| compound | space group | functional | shear modulus [GPa] | Young's modulus [GPa] |
|---|---|---|---|---|
| RbCu2TaTe4 | Ama2 | r2SCAN+rVV10 | 9 | 25 |